First-principles data

ωB97M-V//r2SCAN+rVV10 with a CCSD(T) cluster correction gives the reaction SiH4(g) + Cl* → H* + SiH3Cl(g) (exchange with a surface group; the two bonds swap partners) at a surface Si atom on Cl-terminated Si(001)-(2×1) under +3.0% biaxial strain (2.51 nm² cell) (remark: not checked against measurements) an activation energy from the adsorbed state of 1.61 eV, a ΔE$_{TS}$ with reactants at infinite separation as reference of 1.46 eV, a reverse barrier from the adsorbed products of 1.70 eV and a maximum uphill energy along the full pathway through desorption, from any state to any later one of 1.61 eV. r2SCAN+rVV10 predicts that the reaction O-TiCl3* + H2O → O-TiCl2(OH)* + HCl (co-reactant's ligand exchange; following O-H* + TiCl4 → O-TiCl3* + HCl; the grafted Ti is bonded to one O and one OH of the surface) on anatase TiO$_2$(001) surface hydroxylated with 4.7 singly coordinated (terminal) OH per nm² (1.28 nm² cell) (remark: this method missed its lab check on barriers; a higher saddle may lie on the way; the barrier may be largely the molecule's release from another site) has an activation energy from the adsorbed state of 0.94 eV and a ΔE$_{TS}$ with reactants at infinite separation as reference of -0.07 eV. r2SCAN+rVV10 predicts that the reaction Cl* + H* → HCl(g) (recombinative desorption) at neighbouring atoms of two dimers in one row (Si-Cl and Si-H) on otherwise clean Si(001)-2×1 with one As atom occupying the closest equivalent top site that is not bonded to the site (2.36 nm² cell) (remark: this method missed its lab check on barriers; a lower path may exist; no saddle was found) has an activation barrier of 2.86 eV. ωB97M-V//r2SCAN+rVV10 predicts that the reaction H2 → H* + H* (dissociative adsorption) on bare α-Al2O3(0001) (1.37 nm² cell) (remark: r2SCAN+rVV10 missed its lab check on barriers) has an activation energy from the adsorbed state of 0.87 eV, a ΔE$_{TS}$ with reactants at infinite separation as reference of 0.66 eV and a ΔE‡_rev of 1.17 eV. r2SCAN+rVV10 gives the reaction Si2H6(g) → Si2H5* + H* (dissociative adsorption) at the two atoms of one dimer (bare Ge and bare Ge) on bare silicon (001) wafer surface, 2×1 reconstructed (2.36 nm² cell) (remark: this method missed its lab check on barriers) an activation energy from the adsorbed state of 0.51 eV, a ΔE$_{TS}$ with reactants at infinite separation as reference of -0.10 eV, a ΔE‡_rev of 1.82 eV and an overall energy barrier (largest rise from any state to a later one) of 0.51 eV. HSE06-D3(BJ)//r2SCAN+rVV10 predicts that the reaction RuO4 → RuO4* (in which the surface's Si-N bond parts) at a full inhibitor layer of butanoic acid (bound by nPrCOOH + NH2* → C4H7O2* + NH3; 4.3 per nm²), less one molecule per cell, on amorphous Si$_3$N$_4$ with 4.3×10¹⁴ cm⁻² NH$_2$ and 4.3×10¹⁴ cm⁻² NH (1.16 nm² cell) (remark: not checked against measurements; from a constrained structure, not a true saddle; its edge-sharing tetrahedra may be unusually reactive; its electronic state is in doubt; one patch of a glass that a learned potential made; other bonds change too; the slab has a lower form) has an activation barrier from the adsorbed state of 3.39 eV. ωB97M-V//r2SCAN+rVV10 gives the reaction C8H11O2Si* + H* → C6H6 + C2H6O2Si* at a full inhibitor layer of trimethoxy(phenyl)silane (bound by SiPh(OMe)3 + H* → SiC8H11O2* + CH4O; 2.1 per nm²) on amorphous SiO2 with 4.1 OH per nm² (1.45 nm² cell) (remark: r2SCAN+rVV10 missed its lab check on layers' densities and losses; one patch of a glass that a learned potential made; the slab has a lower form) an activation energy of 1.82 eV, a reaction energy ΔE, products in the adsorbed state of -0.95 eV, a ΔE$_{rxn}$ (separated products) of -0.43 eV and a desorption energy E$_{des}$ of the gas-phase product of 0.52 eV. optB88-vdW//r2SCAN+rVV10 gives the reaction F* + SiMe3(NMe2) → NMe2* + SiMe3F (SiMe3(NMe2) = (dimethylamino)trimethylsilane) on a-HfO$_2$ with 6.7 F/nm² (1.19 nm² cell) (remark: r2SCAN+rVV10 missed its lab check on barriers; one patch of a glass that a learned potential made; the slab has a lower form) an activation barrier from the adsorbed state of 1.58 eV and a ΔE‡ relative to the separated reactants of 0.01 eV. r2SCAN+rVV10 predicts that the ligand transfer O* + MoF6 → O-MoF5* + F*, which hands F to a top Mo atom (originally bonded to 6 O) on MoO$_3$(010) (α phase, bare surface) (1.29 nm² cell) (remark: not checked against measurements; a higher saddle may lie on the way; a lower path may exist; the slab may be too thin) has an activation energy from the adsorbed state of 1.00 eV, a saddle-point energy relative to the separated reactants of 0.59 eV, an activation barrier in the reverse direction of 0.37 eV and an overall barrier (largest rise from any state to a later one) of 1.00 eV. rev-vdW-DF2//r2SCAN+rVV10 predicts that the reaction H2(g) + Cl* → H* + HCl(g) (exchange with a surface group; the molecule's H atom bonds to the surface group's Cl atom, and the rest of the molecule stays on the surface) at a surface Ga atom on otherwise clean GaN(11-20) (a neighbouring N bears H, 1.14 nm² cell) (remark: not checked against measurements; the saddle covers only part of the step) has an activation energy from the adsorbed state of 1.10 eV, a ΔE$_{TS}$ with reactants at infinite separation as reference of 0.98 eV, a reverse activation energy from an intermediate of 0.72 eV and a maximum uphill energy along the full pathway through desorption, from any state to any later one of 1.22 eV. RPBE//r2SCAN+rVV10 predicts that the reaction HfCpCl3 → Hf(C5H5)Cl2* + Cl* (HfCpCl3 = trichloro(cyclopentadienyl)hafnium) on clean Pt(111) (1.07 nm² cell) (remark: r2SCAN+rVV10 missed its lab check on barriers; its electronic state is in doubt) has an activation barrier from the adsorbed state of 0.19 eV and a ΔE‡ relative to the separated reactants of 0.82 eV. rev-vdW-DF2//r2SCAN+rVV10 predicts that the reaction HfCl4 → HfCl3* + Cl* (dissociative adsorption) on clean (111) surface of Cu$_2$O (1.24 nm² cell) (remark: r2SCAN+rVV10 missed its lab check on barriers; the reference surface relaxed to a lower form) has an activation energy from the adsorbed state of 0.19 eV, a ΔE$_{TS}$ with reactants at infinite separation as reference of -2.52 eV, a ΔE‡_rev of 0.21 eV and an overall energy barrier (largest rise from any state to a later one) of 0.19 eV. optB88-vdW//r2SCAN+rVV10 predicts that the reaction Mo(C6H6)2 → C12H11Mo* + H* (by C-H scission) at a full inhibitor layer of acetic acid (bound by AcOH → C2H3O2* + ½ H2; 7.4 per nm²), less one molecule per cell, on clean W(110) (1.48 nm² cell) (remark: not checked against measurements; a higher saddle may lie on the way; a lower path may exist; a spectator ligand has slipped on or left its metal) has an activation barrier from the adsorbed state of 4.46 eV. ωB97M-V//r2SCAN+rVV10 gives the ligand transfer F* + Hacac → acac* + HF, which hands acac to a top Mg atom (originally bonded to 5 F) on (110) facet of MgF$_2$ (1.58 nm² cell) (remark: r2SCAN+rVV10 missed its lab check on barriers; a lower path may exist; no saddle was found; the product has a lower form) an activation energy from the adsorbed state of 2.33 eV.